Simulation summary

DFT-PBEsol gives LaY2Ni4Zn2 in C2/m an elastic Debye temperature of 280.1 K.

DFT-r2SCAN gives the (110) surface of Mn2Ag2AlS6 in C2/m (9.7 Å film) (remark: doubtful: it includes the strain energy of another functional's geometry) a surface energy of 0.5 J/m2.

DFT-PBEsol predicts that the neutral O interstitial (O_i) in TaMo3Se4Te4 in Cm (24-site supercell) has a density of states within about 0.4 eV of the Fermi level of 0.300 states/eV per atom.

r²SCAN+D3(BJ) predicts that NbPt2Pd6 in C2/m has a volume of 15 Å³/atom.